A15 niobium-germanium, neutral Nb vacancy defect (Vac_Nb), 32-atom cell, Ge-rich
functional: PBE
formation energy: 1.38 eV

ordered Cd₁.₅Hg₁.₅Zn₂BeS₆ (Cm)
functional: PBE
volume: 22.1 Å³ per atom

Nb1 S2 Te2 W1 (P6̄m2), neutral Te self-interstitial (Teᵢ), 24-atom cell, from the pure elements
functional: r2SCAN+rVV10
remark: doubtful: it includes the strain energy of another functional's geometry
formation energy: 3.76 eV

Hf3ZrCN3 (R3m)
functional: PBEsol
lattice constant a: 3.213 Å
lattice constant c: 31.44 Å

ilmenite potassium metaantimonate (112̄0), 5.5 Å film
functional: MACE-MPA-0 (machine-learned potential)
surface energy: 0.55 J/m²

ordered CoAs₀.₅Sb₀.₅ (Cm)
functional: PBEsol
lattice constant a: 6.302 Å
lattice constant b: 10.96 Å
lattice constant c: 5.102 Å
density: 8.894 g/cm³
mean distance to the nearest neighbour: 2.355 Å
β of the conventional cell: 90.79 °

K3 O8 Ta1 (I4̄2m), Hf substituting for Ta (Hf_Ta), 1 in 4
functional: r2SCAN+D3(BJ)
theoretical widest gap near the Fermi level: 3.766 eV
theoretical gap between filled and empty levels: 0.000 eV

SrSnP (P4/nmm)
functional: r2SCAN
remark: doubtful: the average over energy may be far from the value at the Fermi level itself, and can even change the other way
density of states within about 0.4 eV of the Fermi level: 0.244 states/eV per atom